Computed values

We ran LAK on r²SCAN geometries on an O atom (bonded to 2 In and 2 Zn; 2.95 Å from the defect) at interstitial H (charge +1; as a hydroxyl; nearest metals Zn at 2.4 Å, Zn at 2.4 Å, In at 2.6 Å, Zn at 2.7 Å and In at 2.9 Å) in a-InGaZnO4 model prepared by cooling at 3 K/ps (remark: such values missed their lab check; a learned potential made the glass) and found that its ¹⁷O quadrupolar coupling constant C_Q is 2.68 MHz.